Simulation summary

Q: What does DFT-r2SCAN give for chalcopyrite CuGaSe2 (I-42d)?
A: The in-plane (ab) hole effective mass is 0.74 mₑ and the m_h* (∥ c) is 0.49 mₑ.
Experiment gives it a hole mass of 1.2 m_e.

Task: estimate the r²SCAN+rVV10 result for RbAmCl6 (C2/m).
Answer: m_e* 2.10 mₑ

Q: What does r²SCAN+rVV10 give for Ga4AlSb5 (No. 160)?
A: The m_e* is 0.05 mₑ.

Task: estimate the DFT-r2SCAN result for Cr5Rh6Sb (C2/m).
Answer: number of electrons in occupied 3d states per Cr atom 4.9, occupied Cr 3d band center relative to the Fermi level -1.98 eV, number of electrons in occupied 4d states per Rh atom 8.3, occupied Rh 4d band center relative to the Fermi level -2.80 eV, number of electrons in occupied 5s states per Sb atom 1.5 and occupied Sb 5s band center relative to the Fermi level -10.68 eV

Q: What does DFT-HSE06 give for ZnH2C4O4 (C2/c)?
A: The calculated band-gap energy is 4.69 eV.

Q: What does DFT-r2SCAN give for Na2Ca(CO3)2 (No. 148)?
A: The splitting of the top two valence bands is 0.06 eV.

Task: estimate the DFT-r2SCAN result for CaNbN2 (No. 166).
Answer: interband part of Im ε(ω) at a photon energy of 3 eV 7.2 and interband part of Im ε(ω) at a photon energy of 5 eV 5.1

Task: estimate the DFT-r2SCAN result for BaTiSiO5 (No. 15).
Answer: average Bader charge of Ba 1.62 e, average Bader charge of Ti 2.38 e, average Bader charge of Si 3.30 e and average Bader charge of O -1.46 e